Computed values

| crystal | space group | case | functional | remark | result | lab value |
|---|---|---|---|---|---|---|
| TaNb4C5 | R-3m | on the lattice of TaNb4N5 | PBE | - | density of states within about 0.2 eV of the Fermi level 0.369 states/eV per atom | - |
| Ta2WPtSi4 | Pm | +1.5% uniaxial strain along [010] | PBE | - | density of states within about 0.2 eV of the Fermi level 0.588 states/eV per atom; energy relative to the unstrained cell 0.655 meV/atom; uniaxial stress, positive in tension 0.862 GPa | - |
| gray antimony (Sb) | - | - | SCAN | doubtful | density of states within about 0.2 eV of the Fermi level 0.103 states/eV per atom | - |
| GeIn2S2Te2 | I-4m2 | in the GeAs2S2Te2 lattice | vdW-DF-cx | - | density of states within about 0.2 eV of the Fermi level 0.293 states/eV per atom | - |
| IrInBi | F-43m | - | r²SCAN | - | density of states within about 0.2 eV of the Fermi level 0.454 states/eV per atom; mean Fermi velocity 7.034 10⁵ m/s | - |
| FeNi | R-3m | - | r²SCAN | - | density of states within about 0.2 eV of the Fermi level 0.817 states/eV per atom; mean Fermi velocity 3.827 10⁵ m/s; spin polarisation near the Fermi level -68.60 %; largest spin moment on one atom 2.771 μB | Fe0.5Ni0.5 (alloy, Fm-3m): ordered moment = 2.54 μB (single crystal, for Fe, 300 K, disordered, neutron scattering) |
| TiGeSi | F222 | - | r²SCAN | - | density of states within about 0.2 eV of the Fermi level 0.345 states/eV per atom | - |
| Sr2HfRuO6 | I4/m | +2.4% uniaxial deformation along [110] | PBE | - | density of states within about 0.2 eV of the Fermi level 0.285 states/eV per atom; spin polarisation near the Fermi level -98.19 %; largest spin moment on one atom 1.403 μB; energy relative to the unstrained cell 5.975 meV/atom; uniaxial stress, positive in tension 6.118 GPa | - |
| Ti3HfCN3 | Amm2 | +1.5% biaxial strain in the (100) plane | r²SCAN | - | density of states within about 0.2 eV of the Fermi level 0.369 states/eV per atom | - |
| In4P3N | P-43m | - | PBE | doubtful | density of states within about 0.2 eV of the Fermi level 0.031 states/eV per atom | - |
| ordered Hf1.5Zr1.5C2 | P3m1 | - | r²SCAN | - | density of states within about 0.2 eV of the Fermi level 0.228 states/eV per atom | - |
| Y2AlAs3 | P-6m2 | - | PBEsol | - | density of states within about 0.2 eV of the Fermi level 0.204 states/eV per atom | - |